Calculated properties

Compound  System  Method  Remark  Segregation energy from the film's middle (negative if favorable) [eV per Al]
slab model of the orthorhombic Pca21 HfO2 (100) surface (free-standing, 6 cation layers)  c is the polar axis, 1×2 cell, bare, 1 Al substituting Hf plus 1 F substituting O per 51 Å² cell, in the second cation layer  one-shot HSE06 on r2SCAN+rVV10 orbitals and geometries  the same calculation in r2SCAN+rVV10 missed its lab check; includes a lasting rearrangement of the host; the doped film is only metastable with the dopants in the middle; includes a rearrangement of a face with the dopants in the middle  -0.486
slab model of the tetragonal ZrO2 (101) surface (P42/nmc, free-standing, 6 cation layers)  indexed on a 3.6 × 3.6 × 5.2 Å cell, with 2 H2O taken up on each face, doped with 1 Al for Zr and 1 interstitial H per 45 Å² cell, dopants in the outermost cation layer  r2SCAN+rVV10  this method missed its lab check; the doped film is only metastable with the dopants in the middle  -1.566